DFT-HSE06 gives a (1 0 0)-oriented surface of ZrMoO4 (Cmmm) (6.7 Å thin film) (remark: doubtful) a computed bandgap energy of 1.1 eV. DFT-HSE06 predicts that Ca2RuGa3 (P63/mmc) has a computed bandgap energy of 0.0 eV. WC gives HfGeSe4 (I41/a) a computed bandgap energy of 0.0 eV. HSE12 gives a (11-20)-oriented surface of Y2CN2O2 (P-3m1) (9.2 Å thin film) a computed bandgap energy of 4.4 eV.